First-principles data

| Formula | Symmetry | Case | Functional | Result | measured |
|---|---|---|---|---|---|
| antifluorite Rb2Se | Fm-3m | - | GGA-PBE | theoretical density 3.10 g/cm³; ΔE vs. competing phases -175 meV per atom; atomisation energy per atom 2.45 eV atom⁻¹ | density 3.22 g/cm³ (cubic, 298 K), cohesive energy 2.78 eV per atom (heats of formation) |
| Ag1 Nb1 O6 Sr2 | P2$_1$/c | - | r²SCAN | theoretical density 5.85 g/cm³; atomisation energy per atom 5.36 eV atom⁻¹; DOS(E$_F$) 0.269 per eV per atom | - |
| Dy2S3 | R-3c | - | r²SCAN | theoretical density 5.55 g/cm³; ΔE vs. competing phases 21 meV per atom | Dy2S3 (phase not stated): density 6.54 g/cm³ |
| F6 Mg1 Zr1 | P4$_2$/m | - | r2SCAN+rVV10 | theoretical density 4.36 g/cm³; ΔE vs. competing phases 25 meV per atom; atomisation energy per atom 5.62 eV atom⁻¹ | - |
| KMgIr4ZnAs2 | P4/mmm | no spin | r²SCAN | theoretical density 10.56 g/cm³; atomisation energy per atom 4.59 eV atom⁻¹; DOS(E$_F$) 0.41 per eV per atom | - |
| ordered Cs$_{0.5}$K$_{0.5}$HgI$_3$ | C222$_1$ | - | GGA-PBE | theoretical density 2.41 g/cm³; ΔE vs. competing phases 35 meV per atom; atomisation energy per atom 1.77 eV atom⁻¹ | - |
| Cl8 Cu1 Fe1 Li5 | Immm | - | r2SCAN+U | theoretical density 2.76 g/cm³; ΔE vs. competing phases 54 meV per atom | - |
| Ge1 Pb1 S3 | P2$_1$/c | - | r2SCAN+rVV10 | theoretical density 5.02 g/cm³; ΔE vs. competing phases -14 meV per atom; atomisation energy per atom 3.82 eV atom⁻¹ | density 5.05 g/cm³ (monoclinic) |
| Be1 Li1 Ni1 Si1 | I4/mmm | - | r²SCAN | theoretical density 4.21 g/cm³; ΔE vs. competing phases 171 meV per atom; atomisation energy per atom 3.89 eV atom⁻¹; DOS(E$_F$) 0.23 per eV per atom | - |
| CoTaTe2 | P21/c | - | r2SCAN+rVV10 | theoretical density 9.00 g/cm³; ΔE vs. competing phases 83 meV per atom; atomisation energy per atom 4.89 eV atom⁻¹; DOS(E$_F$) 0.21 per eV per atom | - |
| Te1 Yb1 | P6$_3$/mmc | - | GGA-PBE | theoretical density 7.90 g/cm³; ΔE vs. competing phases 20 meV per atom; atomisation energy per atom 3.57 eV atom⁻¹; DOS(E$_F$) 0.38 per eV per atom | - |
| Fe2 Se3 | Cc | - | r²SCAN | theoretical density 4.69 g/cm³; atomisation energy per atom 3.69 eV atom⁻¹ | - |
| Be1 F7 H3 Mg1 | P3 | - | r2SCAN+rVV10 | theoretical density 2.32 g/cm³; ΔE vs. competing phases 49 meV per atom; atomisation energy per atom 4.22 eV atom⁻¹ | - |
| Cl3 Mg3 P1 | Pm-3m | - | r2SCAN+rVV10 | theoretical density 2.49 g/cm³; ΔE vs. competing phases 44 meV per atom; atomisation energy per atom 3.53 eV atom⁻¹ | - |
| La2 Li1 O6 Re1 | P2$_1$/c | - | GGA-PBE | theoretical density 7.36 g/cm³; ΔE vs. competing phases 66 meV per atom; atomisation energy per atom 6.26 eV atom⁻¹ | - |
| Ga2 Pt1 Rh1 Y2 | Pmn2$_1$ | - | GGA-PBE | theoretical density 8.75 g/cm³; ΔE vs. competing phases -1 meV per atom; atomisation energy per atom 5.15 eV atom⁻¹; DOS(E$_F$) 0.43 per eV per atom | - |